formula; symmetry; case; theory; remark; result
Ca-Ti co-doped wurtzite GaN with 4.17% Ca and 4.17% Ti on the cation sites; -; zero stress, one Ga44Ca2Ti2N48 special quasirandom structure (SQS); DFT-PBEsol; not checked against measurements; "lattice constant a 3.211 Å; lattice constant c 5.204 Å"
gaseous BuPO3H2; -; name: butylphosphonic acid; r2SCAN-D4//ωB97X-D3(BJ); this method's mean absolute error is over its lab check's limit; vertical ionization energy 10.00 eV
α-cristobalite SiO2(101) with 4.9 F per nm²; -; ligand transfer F* + BCl3 → Cl* + BFCl2, which hands Cl to a top Si atom (originally bonded to 3 O and 1 F), 1.63 nm² cell; HSE06-D3(BJ)//r2SCAN+rVV10; r2SCAN+rVV10 missed its lab check on barriers; "activation barrier (from the adsorbed state) 1.44 eV; transition-state energy (relative to the separated reactants) 1.08 eV; reverse barrier (from the adsorbed products) 1.53 eV; overall barrier (largest rise from any state to a later one, desorption included) 1.44 eV"
isolated neutral Fe–Kr diatomic system; -; lowest-energy state found, μ > 0 for Kr(δ+) polarity; scalar-relativistic r2SCAN; -; "dipole moment (1.2 Å apart) -0.80 D; dipole moment (1.3 Å apart) -1.07 D; dipole moment (1.4 Å apart) -0.92 D; dipole moment (1.5 Å apart) -0.66 D; dipole moment (1.6 Å apart) -0.33 D; dipole moment (1.8 Å apart) 3.81 D"
a single Si adatom on Ti(0001); -; -; transition-state theory on r2SCAN+rVV10 with PBEsol's prefactor; "this method missed its lab check on barriers; only a scale, as the barrier is under 3 kT"; "rate per path of hopping in the easiest direction (25 °C) 1.3e+12 s⁻¹; rate per path of hopping in the easiest direction (100 °C) 1.8e+12 s⁻¹; rate per path of hopping in the easiest direction (250 °C) 2.6e+12 s⁻¹; rate per path of hopping in the easiest direction (400 °C) 3.1e+12 s⁻¹"
the reaction MoO2Cl2* + Si* → MoO2Cl* + SiCl* on Si-terminated tetragonal MoSi2(112) precovered with 16.9 Si per nm²; -; 1.24 nm² cell; harmonic transition-state theory on r2SCAN+rVV10//rev-vdW-DF2; "the same calculation in rev-vdW-DF2 missed its lab check on clean surfaces' barriers; the surface itself rearranges; the layer rearranges into a lower form than its reference; the layer has a lower arrangement that the search missed; the barrier may be too low, as DFT didn't follow the whole path; DFT didn't follow the whole path; may be too fast, as any rise to the separated fragments isn't counted"; "log10 of the forward rate constant in s⁻¹ (200 °C, per site at unit coverages) 11.4; log10 of the forward rate constant in s⁻¹ (300 °C, per site at unit coverages) 11.5; log10 of the forward rate constant in s⁻¹ (400 °C, per site at unit coverages) 11.5"
diamond (C); -; complex formed by substitutional N and substitutional As, charge 0, atom: N with 2 C at 1.38 Å and 1 As at 1.70 Å, part of the defect; HSE06 ΔSCF on r2SCAN geometries; such values missed their lab check; core-level N 1s binding-energy shift (relative to N on C's site at charge +1) -5.54 eV
gaseous CBr2I2⁻; -; doublet, anion of: dibromodiiodomethane; ωB97X-D3(BJ); -; "C-Br distance (center to ligand) 1.930 Å; shortest C-I distance (center to ligand) 2.129 Å; longest C-I distance (center to ligand) 2.701 Å; Br-C-Br angle 110 degrees; smallest Br-C-I angle 109 degrees; largest Br-C-I angle 110 degrees"
wurtzite GaN with Mg on 18.8% of the cation sites and compensating vacancies on 6.25% of the N sites; -; stress-free, one quasi-random Ga39Mg9N45 cell; DFT-r2SCAN; not checked against measurements; "lattice constant a 3.243 Å; lattice constant c 5.227 Å"
an O vacancy near the interface of orthorhombic HfO2(100) on amorphous SiO2; -; 0.7 Å into the orthorhombic HfO2 from interface 1, total charge 0, reaction: among the atoms of the O vacancy + H2, a step that breaks O-Si and forms Hf-O and Hf-H; DFT-r2SCAN; "one path at one site in one model; a more direct path may be much lower; a doubtful saddle; no saddle lies above both ends; not checked against measurements"; energy of the transition state relative to the neutral site alone and H2 in the gas -0.22 eV
interstitial carbon impurity at the 61.9° asymmetrical (1 -5 5)/(-7 -1 1) boundary (Σ = 17) in CoSi2 (fluorite structure); -; number 76 of 107 candidate sites, most stable first, ranked by a machine-learned force field, solute areal density 0.99 nm⁻²; RPBE; "not checked against measurements; may depend on the cell's size"; segregation energy from its most stable site in bulk CoSi2 (negative if bound) 0.67 eV
gaseous W(C11H19N2)2(NtBu)2 (C11H19N2 has SMILES CC(C)(C)c1cc(C(C)(C)C)[n-]n1); -; from the crystal with space group P21/c, 4 formula units per primitive cell; rev-vdW-DF2; -; "dipole moment 0.28 D; mean W-N bond length 2.051 Å"
a-C:H network whose H atomic fraction is 36% (represented by C96H54); -; one He atom; transition-state theory on r2SCAN+rVV10; "not checked against measurements; the glass is a bond-switching model; uncertain by an order of magnitude or more; a real film may be far more permeable"; "log10 of the permeability in mol/(m s Pa) (dilute gas, 25 °C, median over 5 cells) -21.6; log10 of the permeability in mol/(m s Pa) (dilute gas, 200 °C, median over 5 cells) -18.5; log10 of the permeability in mol/(m s Pa) (dilute gas, 400 °C, median over 5 cells) -17.0"
bare Cu(111) slab; -; reaction SiMe3(NEt2) → SiMe3* + NEt2* (SiMe3(NEt2) = (diethylamino)trimethylsilane), 0.88 nm² of surface per supercell; rev-vdW-DF2//r2SCAN+rVV10; not checked against measurements; reaction energy (from the separated reactants to the adsorbed products, with the surface annealed) -0.19 eV
yttrium-doped ZrO2, antipolar orthorhombic phase (Pbca), 6.25% of cation sites doped, 1.56% of oxygen sites vacant as compensation; -; epitaxially strained to the (111) plane of the polar phase at +2% biaxial strain, in its own lowest-energy orientation, single Zr30Y2O63 SQS; HSE06 on r2SCAN+rVV10 geometries; not checked against measurements; "highest filled level relative to the polar Pca21 film's (aligned at the anions) -0.07 eV; lowest empty level relative to the polar Pca21 film's (aligned at the anions) 0.11 eV"
Pca2₁ HfO2 with 12.5% Yb on cation sites, compensated by vacancies on 3.12% of O sites; -; zero stress, one Hf28Yb4O62 special quasirandom structure (SQS); r2SCAN+rVV10; -; "mean Bader charge of Yb 2.22 e; mean Bader charge of Hf 2.72 e; mean Bader charge of O -1.37 e"
a proton bound to O at the 180° domain wall on (010) in polar orthorhombic (Pca21) ZrO2; -; with the tetragonal pattern kept and the polar layers in register, charge +1, defect at (0.25, 0.25, 0.25) of the non-polar parent's cell, 4-fold O site, one defect per 54 Å² of wall, wall moving with oxygen staying in its cation tetrahedron; PBEsol on r2SCAN+rVV10 geometries; "not checked against measurements; the proton changes its anion as the wall passes; a lower form on the path isn't counted; a well on the path isn't counted; uncorrected for its images' field, which can attract the wall; the defect changes its form as the wall passes"; "barrier for the wall to step through the defect (easier direction) 0.654 eV; barrier for the wall to step through the defect (harder direction) 0.657 eV"
Be-Ge co-doped wurtzite AlN with 8.33% Be and 8.33% Ge on the cation sites; -; zero stress, one Al40Be4Ge4N48 special quasirandom structure (SQS); DFT (LDA); the same calculation in r2SCAN+rVV10 missed its lab check; "optical permittivity perpendicular to c 4.61; optical permittivity along c 4.86"
4-layer stack of MoSi2N4 in AbBcBbA BcCaCcB CaAbAaC AbBcBbA stacking; -; stacking sequence read from the bottom up, capital letters denote anions; HSE06 on r2SCAN+rVV10 geometries; not checked against measurements; "mean electrostatic potential at layer 2's atoms minus layer 1's (from the bottom) 128.8 mV; mean electrostatic potential at layer 3's atoms minus layer 2's (from the bottom) 128.0 mV; mean electrostatic potential at layer 4's atoms minus layer 3's (from the bottom) 122.2 mV"
FeAl; Pm-3m; cleavage on the (110) plane, cut between atomic planes 2.01 Å apart, with Fe and Al outermost on both sides; DFT-r2SCAN; "not checked against measurements; a lower, probably false magnetic state was set aside"; "relaxed work of separation (both faces together, in the 1×1 cell) 4.83 J/m²; rigid work of separation (both faces together, unrelaxed) 5.28 J/m²; peak traction (in rigid separation) 38.2 GPa; opening at the peak traction 0.6 Å; rigid work of separation per broken bond 0.47 eV"
pristine p(2×2)-reconstructed Si(100) with buckled dimers; -; "C atom (in C2H6Al; bonded to 3 H and Al; one of 2 alike) of reacted AlMe3 (split into C2H6Al (on Si) and CH3 (on Si)), adsorption density 0.85 nm⁻²"; HSE06 ΔSCF on r2SCAN+rVV10 geometries; "not checked against measurements; other products may be lower"; core-level C 1s binding-energy shift (relative to C bonded to 3 H and Al in gaseous AlMe3) -1.42 eV
hydroxylated monoclinic HfO2(-111), with 2.3 terminal OH and 2.3 bridging OH per nm²; -; "O atom (in C8H11O2Si; bonded to C and Si, and to Hf of the surface; one of 2 alike) of the adsorbed product of the step O-H* + SiPh(OMe)3 → O-SiPh(OMe)2* + MeOH, coverage 0.76 per nm²"; PBEsol ΔSCF on r2SCAN+rVV10 geometries; "not checked against measurements; the product may have lower forms"; core-level O 1s binding-energy shift (relative to O bonded to C and Si in gaseous SiPh(OMe)3) -0.74 eV
amorphous InGaZnO4 of low density (5.53 g/cm³); -; "H atom (of a hydroxyl; nearest O at 0.970 and 2.29 Å; its O has Zn at 1.99 Å (which has 4 O), Ga at 2.07 Å (5 O), In at 2.22 Å (3 O)) at interstitial H (charge -1; as a hydroxyl; nearest metals Zn at 2.5 Å, Ga at 2.6 Å, In at 2.7 Å, Zn at 2.8 Å and Ga at 3.0 Å)"; DFT-r2SCAN; "such values missed their lab check, which had only other elements; a learned potential made the glass; the structure isn't a minimum in HSE06; metals trap two of the electrons, and in HSE06 such forms are almost never as stable as charge +1; includes a lasting rearrangement of the glass"; "quadrupole coupling C_Q of ²H 0.284 MHz; field-gradient asymmetry η 0.01"
Co substituting for Si at the coincidence interface of B20 CoSi(001) with Ti(0001); -; one antisite per 1.15 nm² of interface, 6:15 surface-cell match, rotation angle 0°, Ti under 3.4% and -0.5% in-plane strain; RPBE; "the same calculation in r2SCAN missed its lab check; an idealized interface, with no sites tried inside the Ti; the partner has distorted; a lower structure may exist; the interface was relaxed in a higher electronic state; the conductor would break within itself first"; Rice-Wang change in the work of separation per antisite atom (negative if embrittling) (antisite atom on the CoSi fracture surface) 0.27 eV